Computed values

| compound | symmetry | theory | atomic volume [Å^3/atom] |
|---|---|---|---|
| Mo3HfN4 | P-3m1 | r2SCAN | 10.4 |